compound, space group, case, functional, remark, calculated energy gap [eV], measured
NaYCdN2, No. 115, -, AM05, doubtful: so small a gap may close between the k-points, 0.0, -
AlGaSb2, No. 115, -, HSE06@PBE, -, 0.9, -
ZrNbSi4, No. 38, on the lattice of TiNbSi4, BLYP, -, 0.0, -
10H-ZnS, P63mc, -, HSE06@PBE, -, 3.4, ZnS (phase not stated): band gap 3.7 eV (0 K)
Co3O4, No. 227, "+4.5% biaxial strain in the (001) plane, other dimensions held", rSCAN, doubtful, 0.0, -
γ-TiH, No. 131, +3% biaxial strain in the (001) plane, PW91, -, 0.0, -
Ga2SeS, P-6m2, P-6m2 order with 0% unlike pairs, optB88-vdW, -, 1.1, -
ZrSi2, Cmcm, -0.5% biaxial strain in the (001) plane, vdW-DF2, -, 0.0, "unstrained ZrSi2 (Cmcm): band gap 0 eV (metallic, no gap)"
Ta9Co2S6, No. 189, -0.75% biaxial strain in the (0001) plane, DFT (PBE), -, 0.0, -
BaFCl, No. 129, -, HSE06@PBE, -, 6.8, -
TaMo2Co8Ni, No. 25, -, DFT (PBEsol), -, 0.0, -
wurtzite LiCl, -, -, GW (G₀W₀@LDA), -, 8.9, "LiCl (NaCl structure, Fm-3m): band gap 9.4 eV"